Mn2Pd3 in No. 139, (001) face, 15.5 Å thick
functional: r²SCAN
remark: not the ground state
average distance from each atom to its closest neighbor: 2.641 Å
slab thickness d between the centres of the outermost atoms: 14.22 Å
shortest nearest-neighbor distance: 2.611 Å

LaGaOSe2 in No. 29, neutral interstitial Li, 40 atoms per supercell, pure elements as reference
functional: DFT-LDA
remark: doubtful: it includes the strain energy of another functional's geometry
formation energy: -0.69 eV